Bi2 O2 Pb5 (P4/mmm, No. 123)
functional: GGA-PBEsol
volume: 26 Å³/atom